With DFT (r2SCAN), we obtain for a Si_Al center in CaAl2Te4 [Cccm] (on 1 of 12 sublattice sites) a length of lattice vector a of 6.766 Å, a lattice constant b of 11.56 Å, a c lattice constant of 11.53 Å, a doped-site bond distance d_avg, averaged over the 4 nearest neighbours of 2.652 Å and a lattice volume change on a per-atom basis of -0.089 %.

Calculations on a Pt_Au center in Li2AuSn2 [Fddd] (on 1 of 6 sublattice sites) with DFT (r2SCAN) yield a near-Fermi-level density of states (DOS, window half-width ≈ 0.4 eV) of 0.268 states/eV per atom.

With DFT (PBEsol), we obtain for a neutral Vac_Mg center in Mg2CdHgTe4 [Amm2] (32-site supercell, all Δμ = 0 relative to the elemental phases) (remark: doubtful) a defect formation energy of 3.50 eV.

Calculations on Ca2YAg [P4mm] with hybrid DFT (HSE06) yield a near-Fermi-level density of states (DOS, window half-width ≈ 0.4 eV) of 0.815 states/eV per atom.